Computed values

formula; space group; system; method; remark; result
GeAs2S2Te2; R3m; -; r²SCAN+rVV10; -; lowest optical-branch frequency at the BZ center (negative for an imaginary mode) -61.87 cm^-1
ordered Mg0.2Cd0.2Hg0.6S; R3m; -; PET-MAD-S 1.6 (machine-learned potential); -; ΔHf -0.6 eV atom⁻¹
Ir2AgAuSn8; I4/mmm; -; optB88-vdW; -; cell volume per atom 24 Å³/atom
Ti4ZnInO2; P-6m2; under biaxial strain of +2.4% in the (10-10) plane; GGA-PBEsol; without LO-TO splitting; highest Γ-point phonon frequency 502 cm^-1
KHBrI; Pm; -; GGA-PBEsol; -; "S-wave velocity of the polycrystalline material 0.951 km/s; Debye temperature ΘD from the average sound velocity 95.12 K"
Ba4Ir2Pt2C3N; Fmmm; -; SG4; -; cell volume per atom 21 Å³/atom
half-Heusler TaFeSb; -; under biaxial strain of +1.6% in the (111) plane; GGA-PBEsol; -; "strain energy per atom 8.103 meV per atom; half-trace of the in-plane stress tensor (compression negative) 4.767 GPa"
CaZnSi; P4/nmm; -; PET-OMAD-S (machine-learned potential); -; "C44 39.64 GPa; Hill-averaged Poisson ratio 0.235; vL (polycrystal) 5.388 km/s; S-wave velocity of the polycrystalline material 3.172 km/s; Debye temperature ΘD from the average sound velocity 387.0 K"
Sc2C (discandium carbide); R-3m; -; GGA-PBEsol; -; electrical resistivity at 300 K 37 uOhm cm
ScHfPtPd; F-43m; -; DFT-LDA; -; computed energy gap 0.0 eV
ordered W0.5Mo0.5S2; Amm2; -; GFN1-xTB (tight binding); doubtful: it relaxed to a cell whose proportions differ from the given one's by over 8%; lowest optical-branch frequency at the BZ center (negative for an imaginary mode) 120.9 cm^-1
Pb2Mg2STe2Se; Amm2; -; r²SCAN; -; lowest optical-branch frequency at the BZ center (negative for an imaginary mode) -43.38 cm^-1